DFT results

| Crystal | Functional | Remark | Result |
|---|---|---|---|
| YSi/ZnO(101̄0) | r2SCAN with HSE06 band edges | this method failed its lab check | electron barrier -0.51 eV; hole barrier 3.00 eV |
| tetragonal Y₂BiO₂(001)/rhombohedral MgB₉N(0001) | r2SCAN+rVV10 with HSE06 band edges | this method failed a lab check: a barrier's change between two metals on one substrate | electron barrier 1.04 eV; hole barrier 1.32 eV |
| HfGa₂/GaN(0001̄) | r2SCAN with HSE06 band edges | this method failed its lab check | electron barrier 1.21 eV; hole barrier 1.94 eV |
| bcc Nb(111)/tetragonal BaMoO₄(001) | r2SCAN+rVV10 with HSE06 band edges | this method failed a lab check: a barrier's change between two metals on one substrate | electron barrier 0.65 eV; hole barrier 4.87 eV |
| Lu₅Si₃/Si(111) | r2SCAN with HSE06 band edges | - | electron barrier 0.18 eV; hole barrier 0.94 eV |
| ErGa3 on 3C-SiC(001) | r2SCAN with HSE06 band edges | this method failed its lab check; 4f levels left out | electron barrier 0.49 eV; hole barrier 1.74 eV |
| PtSn/Si(110) | r2SCAN with HSE06 band edges | this method failed its lab check | electron barrier 0.65 eV; hole barrier 0.47 eV |
| hexagonal WN(0001)/thortveitite-type In₂Si₂O₇(110) | r2SCAN+rVV10 with HSE06 band edges | this method failed a lab check: a barrier's change between two metals on one substrate | electron barrier 0.40 eV; hole barrier 4.37 eV |
| P63/mmc Tc(0001) on R-3m SmSI(0001) | r2SCAN+rVV10 with HSE06 band edges | this method failed a lab check: a barrier's change between two metals on one substrate; 4f levels left out | electron barrier 0.44 eV; hole barrier 2.74 eV |
| Lu/BeTe(001) | r2SCAN with HSE06 band edges | this method failed a lab check: a barrier's change between two contacts on one III–V crystal; this method failed a lab check: a barrier's change between two nitrides or other such compounds on Si or Ge | electron barrier 0.90 eV; hole barrier 1.51 eV |
| a-SiO₁.₇₁N₀.₁₉–GaSb interface | r2SCAN with hybrid band edges | a learned potential made the glass; this method failed its lab check | electron barrier 3.683 eV; hole barrier 4.347 eV |
| Rh₂Si/BAs(001) | r2SCAN with HSE06 band edges | this method failed a lab check: a barrier's change between two contacts on one III–V crystal; this method failed a lab check: a barrier's change between two nitrides or other such compounds on Si or Ge | electron barrier 1.52 eV; hole barrier 0.24 eV |
| Ta₅Si₃/Si(100), with Hf segregation | r2SCAN with HSE06 band edges | this method failed its lab check | electron barrier 0.44 eV; hole barrier 0.68 eV |
| PdSi/Si(110), with In segregation | r2SCAN with HSE06 band edges | this method failed its lab check | electron barrier 0.65 eV; hole barrier 0.47 eV |
| Re(0001)/zinc blende-type BN(110) | r2SCAN+rVV10 with HSE06 band edges | - | electron barrier 3.10 eV |
| RuAl/AlN(0001̄) | r2SCAN with HSE06 band edges | this method failed its lab check | electron barrier 2.76 eV; hole barrier 2.85 eV |
| Ti on diamond(110) | r2SCAN with HSE06 band edges | this method failed its lab check | electron barrier 4.40 eV; hole barrier 0.90 eV |
| cubic ScAl₃(111)/monoclinic Ta₂O₅(100) | r2SCAN+rVV10 with HSE06 band edges | this method failed a lab check: a barrier's change between two metals on one substrate | electron barrier 0.35 eV; hole barrier 4.34 eV |
| Ni₃Sb/AlGaN₂(0001) | r2SCAN with HSE06 band edges | this method failed its lab check | electron barrier 1.12 eV; hole barrier 3.07 eV |
| I41md NbP(001) on Cm AlGa3N4(010) [wurtzite (11-20)] | r2SCAN+rVV10 with HSE06 band edges | this method failed a lab check: a barrier's change between two metals on one substrate | electron barrier 1.41 eV; hole barrier 2.33 eV |
| CaAg/c-BN(110) | r2SCAN with HSE06 band edges | this method failed its lab check | electron barrier 1.87 eV; hole barrier 3.91 eV |
| LaPt₅/ZnTe(001) | r2SCAN with HSE06 band edges | this method failed its lab check | electron barrier 1.36 eV; hole barrier 0.60 eV |
| cubic LuPd(110)/hexagonal Si₃N₄(101̄0) | r2SCAN+rVV10 with HSE06 band edges | this method failed a lab check: a barrier's change between two metals on one substrate | electron barrier 3.42 eV; hole barrier 2.37 eV |
| hcp Er(101̄1)/monoclinic Y₂GeO₅(101̄) | r2SCAN+rVV10 with HSE06 band edges | this method failed a lab check: a barrier's change between two metals on one substrate; 4f levels left out | electron barrier 0.90 eV; hole barrier 4.96 eV |
| Pd₅B₂/Si(100) | r2SCAN with HSE06 band edges | this method failed its lab check | electron barrier 0.60 eV; hole barrier 0.52 eV |
| Pt3Te4 on ZnO(10-10) | r2SCAN with HSE06 band edges | this method failed its lab check | electron barrier 0.56 eV; hole barrier 1.94 eV |
| C₄₉-TiSi₂/Si(110), with S segregation | r2SCAN with HSE06 band edges | this method failed its lab check | electron barrier 0.34 eV; hole barrier 0.78 eV |
| a-Si₀.₉Tm₀.₁O₁.₉₅–4H-SiC interface | r2SCAN with hybrid band edges | a learned potential made the glass; this method failed a lab check: barrier for electrons; 4f levels left out | electron barrier 2.744 eV |
| trigonal PtSe₂(0001)/antifluorite Li₂O(111) | r2SCAN+rVV10 with HSE06 band edges | this method failed a lab check: a barrier's change between two metals on one substrate | electron barrier 5.67 eV; hole barrier 1.00 eV |
| a-La₀.₇Si₀.₃O₁.₂N₀.₃–GaN interface | r2SCAN with hybrid band edges | a learned potential made the glass; this method failed a lab check: barrier for electrons | electron barrier 1.904 eV |
| cubic ScAl₃(111)/hexagonal MoSe₂(0001) | r2SCAN+rVV10 with HSE06 band edges | this method failed a lab check: a barrier's change between two metals on one substrate | electron barrier 0.50 eV; hole barrier 0.90 eV |
| Pm-3m HfRu(110) on I41/a SrAu2O4(112) | r2SCAN+rVV10 with HSE06 band edges | this method failed a lab check: a barrier's change between two metals on one substrate | electron barrier 2.05 eV; hole barrier 1.08 eV |